Formula  Symmetry  System  Functional  Remark  m_e* [m0]  measured
15R-SiC  -  +0.75% shear strain between [11-20] and [1-100]  PBEsol  doubtful  0.34  unstrained SiC (15R, R3m): electron mass 1 m_e
Ge2 H8 N2  #14  -  HSE06+D3  -  0.64  -